DFT results

* hafnium tantalum selenide (HfTa2Se6) in C2/m, monoclinic, isolated sheet, 2 ML: rVV10 cleaving energy 0.48 J m⁻²